Simulation summary

Within mBEEF, cubic BaSrLuAsO₆ (#216) (remark: doubtful) is found to have a reciprocal of the direction-averaged inverse hole effective mass of 1.557 m_0.
monoclinic Ba₄Y₃LuO₁₀ (#8) ((010) plane strained biaxially by -2%) was studied in DFT-r2SCAN, where its ε(0) equals 16.1.
Within r2SCAN+SOC, Pt2PdSn (P4/mmm) is found to have an electronic density of states near the Fermi level (within about 0.4 eV) of 0.335 states/eV per atom.
Within SevenNet-0 (machine-learned potential), wolframite-type NiWO₄ (+2% biaxial strain in (001), no Poisson relaxation) (remark: not the ground state) is found to have a lowest zone-centre optic mode frequency (negative when imaginary) of 87.76 cm-1.
Li2GaBTe4 (I-4) was studied in optB86b-vdW, where its computed bandgap equals 1.46 eV.
Within DFT-r2SCAN, tetragonal Zr₃GeO₈ (#121) ((110) plane strained biaxially by +2%) is found to have an ε(0) of 23.9.
orthorhombic Ag₃Sb (#59) ((010) plane strained biaxially by +2.25%) was studied in MS0, where its electronic density of states near the Fermi level (within about 0.2 eV) equals 0.209 states/eV per atom, its strain energy equals 7.153 meV per atom and its average of the two in-plane principal stresses (tension taken as positive) equals 2.773 GPa.
Mg7Ga (Fm-3m) was studied in DFT (LDA), where its electronic density of states near the Fermi level (within about 0.2 eV) equals 0.410 states/eV per atom.
Within DFT-r2SCAN, orthorhombic Li₃TaSe₂Te₂ (#35) (+0.75% axial strain in the [010] direction) is found to have an a of 8.754 Å, a b of 9.529 Å, a cell length c of 6.445 Å, a crystal density of 3.799 g/cm^3, an avg. NN distance rNN of 2.530 Å and a shortest Li–X distance (X in the first shell) of 2.595 Å.
Within PBEsol+DMFT, Ti3Mn2Fe (P4/mmm) (+1.5% biaxial strain in the (001) plane) is found to have a computed bandgap of 0.00 eV.
Within DFT-r2SCAN, tetragonal CaNiGe (#129) (remark: without LO-TO splitting) is found to have a highest Γ-point phonon frequency of 226 cm-1.
orthorhombic La₂Br₄ICl (#38) (under 2 GPa pressure) was studied in DFT-r2SCAN, where its a equals 9.230 Å, its b equals 4.273 Å, its cell length c equals 12.25 Å, its crystal density equals 5.221 g/cm^3, its avg. NN distance rNN equals 3.016 Å and its shortest Cl–X distance (X in the first shell) equals 2.841 Å.
La3AlC (Pm-3m) was studied in SevenNet-l3i5 (machine-learned potential), where its atomic volume equals 28.2 Å^3/atom.
Within DFT-PBEsol, monoclinic Ba₄SbI₅ (#12) (remark: doubtful: differences from other cells or methods may come from unequal k-meshes, smearings or other settings) is found to have an ε∞ (isotropic average) of 4.549.
trigonal SnPtS₃Te (#156) was studied in rVV10, where its formation enthalpy equals -0.41 eV/atom.
tetragonal Ti₄RhCu₃ (#99) was studied in revTPSS, where its electronic density of states near the Fermi level (within about 0.2 eV) equals 0.653 states/eV per atom.
Within rVV10, tetragonal Cs₂AgCl (#123) is found to have a computed minimum vertical band gap of 1.487 eV.
monoclinic K₂ThSnS₄ (#10) was studied in DFT-PBEsol, where its reciprocal of the direction-averaged inverse hole effective mass equals 0.558 m_0, its GH equals 23.07 GPa, its Young's modulus (Voigt–Reuss–Hill average) equals 58.14 GPa, its polycrystalline Poisson's ratio ν (Hill average) equals 0.260 and its longitudinal acoustic velocity (polycrystalline average) equals 4.095 km/s.
Within r2SCAN+SOC, trigonal WNbC₂ (#157) is found to have an atomic volume of 11.6 Å^3/atom.
monoclinic Sn₂Se₂S (#6) was studied in r2SCAN+rVV10, where its atomic volume equals 25.1 Å^3/atom.
tetragonal HfTiMo₂ (#123) was studied in DFT-HSE06, where its lowest zone-centre optic mode frequency (negative when imaginary) equals 103.9 cm-1.
Within DFT-PBEsol, hexagonal CdSe ((0001) plane strained biaxially by -1%) is found to have a strain energy of 1.649 meV per atom and an average of the two in-plane principal stresses (tension taken as positive) of -0.859 GPa.
Within MACE-MPA-0 (machine-learned potential), orthorhombic V₂B₃ (#63) ((001) plane strained biaxially by -1%) is found to have a strain energy of 4.021 meV per atom and an average of the two in-plane principal stresses (tension taken as positive) of -7.852 GPa.
Within DFT-HSE06, rhombohedral In₂Ga₂SbAs₃ (#160) (remark: doubtful: it includes the strain energy of another functional's geometry) is found to have a formation enthalpy of -0.34 eV/atom.